First-principles data

Q: What does DFT (PBEsol) give for Au3CuSn4 in P-3m1 (+1.6% uniaxial strain along [1-100])?
A: The density of states within about 0.2 eV of the Fermi level is 0.346 states/eV per atom, the energy relative to the unstrained cell is 0.789 meV/atom and the uniaxial stress, positive in tension is 0.730 GPa.

Task: estimate the MS2 result for BaTaPO2 in P4/mmm.
Answer: density of states within about 0.2 eV of the Fermi level 0.159 states/eV per atom

Q: What does DFT-LDA give for Cu7 Ni1 in C2/m (+2.4% biaxial strain in the (001) plane)?
A: The density of states within about 0.2 eV of the Fermi level is 0.353 states/eV per atom, the energy relative to the unstrained cell is 13.68 meV/atom and the mean in-plane stress, positive in tension is 7.980 GPa.

Q: What does DFT (PBE) give for B4SbAs2P in P-42m?
A: The lowest optical phonon at the zone centre (negative if imaginary) is 158.7 cm⁻¹.

Task: estimate the PBE+D3(BJ) result for Mo3 S3 Se5 W1 in P3m1 (-3% biaxial strain in the (0001) plane).
Answer: volume 17.9 Å³ per atom

Task: estimate the DFT (PBEsol) result for a sheet of HfZrSn2Te8 (-0.75% biaxial strain in its plane).
Answer: work function 4.95 eV

Q: What does CHGNet 0.3.0 (machine-learned potential) give for Ba1 Mn2 O6 Sr1 in P6₃/mmc (+3% biaxial strain in the (0001) plane, other dimensions held) (remark: not the ground state)?
A: The energy relative to the unstrained cell is 14.40 meV/atom and the mean in-plane stress, positive in tension is 5.745 GPa.

Task: estimate the DFT (PBEsol) result for Ge7Si in P3m1.
Answer: lattice constant a 3.988 Å, lattice constant c 26.17 Å, density 4.942 g/cm³ and mean distance to the nearest neighbour 2.437 Å